First-principles data

At the r²SCAN level, InSb (space group P42/mnm) shows a crystallographic density D<sub>x</sub> of 5.279 g/cc, a mean nearest-neighbour distance of 2.824 Å, an a-axis length of 8.005 Å, a unit cell dimension c of 4.645 Å and an average distance from the In site to its 4 nearest neighbors of 2.845 Å. Experiment gives InSb (F-43m) a density of 5.775 g/cm³ (298 K).
At the PBEsol level, CsRbNiH4 (space group I-4m2) shows a formation enthalpy of -0.20 eV atom⁻¹.
At the PBEsol level, Mo<sub>2</sub>Y<sub>5</sub>S<sub>12</sub> (space group C2/m) shows a DOS near E<sub>F</sub> (about ±0.4 eV) of 0.315 states/eV per atom.
At the r²SCAN+rVV10 level, C<sub>4</sub>H<sub>16</sub>Cl<sub>6</sub>N<sub>2</sub>Pt (space group Immm) (uniaxial [100] strain of -0.8%) shows a strain energy E<sub>s</sub> of 0.055 meV atom⁻¹ and a longitudinal stress in uniaxial tension (+) or compression (−) of -0.170 GPa.
At the PBEsol+D3(BJ) level, C<sub>5</sub>N<sub>4</sub> (space group R3c) (biaxial ε<sub>∥</sub> = +3%, (11-20) plane) shows a calculated energy band gap of 6.03 eV.
At the r²SCAN level, Ir<sub>2</sub>Zr<sub>2</sub>La (space group I4/mmm) shows an a-axis length of 4.563 Å, a unit cell dimension c of 10.98 Å, a crystallographic density D<sub>x</sub> of 10.26 g/cc and a mean nearest-neighbour distance of 2.824 Å.
At the PBEsol+D3(BJ) level, CsNaTeSe (space group P3m1) shows a hole effective mass (harmonic mean over directions) of 1.524 m₀.
According to LDA, InPd<sub>2</sub>Zr<sub>2</sub>As (space group I-42d) has an atomic volume of 19.6 Å³/atom.
According to r²SCAN, HgPbSeTe (space group P2/m) has an average distance from the Hg site to its 6 nearest neighbors of 3.042 Å.
At the Stillinger-Weber (force field) level, Zn<sub>2</sub>Cd<sub>4</sub>Se<sub>5</sub>Te (space group P3m1) shows an isotropic shear modulus μ (Hill approximation) of 28.35 GPa, a Young's modulus (Voigt–Reuss–Hill average) of 72.97 GPa, a c<sub>11</sub> of 99.66 GPa, a c<sub>12</sub> of 40.21 GPa, a c<sub>13</sub> of 34.05 GPa and a c<sub>33</sub> of 97.59 GPa.
According to LC-ωPBE, Au<sub>2</sub>TlNaI<sub>4</sub> (space group I222) has a calculated energy band gap of 7.74 eV.
At the r²SCAN level, PdZn<sub>3</sub>Au<sub>10</sub>W<sub>2</sub> (space group Amm2) shows a DOS near E<sub>F</sub> (about ±0.4 eV) of 0.441 states/eV per atom.
At the PBEsol level, MoFeCo4Al2 (space group R-3m) shows a DOS near E<sub>F</sub> (about ±0.2 eV) of 0.574 states/eV per atom and a maximum atom-resolved spin moment of 2.759 μB.
According to HISS, ZrCoAs (space group P4/nmm) (on the lattice of ZrIrAs) has a DOS near E<sub>F</sub> (about ±0.2 eV) of 0.249 states/eV per atom.
At the LDA level, CaO<sub>2</sub> (space group I4/mmm) shows an atomic volume of 11.4 Å³/atom.
At the EAM (force field) level, Pt<sub>9</sub>FeTi<sub>2</sub> (space group P4/mmm) (remark: not the ground state) shows an atomic volume of 14.9 Å³/atom.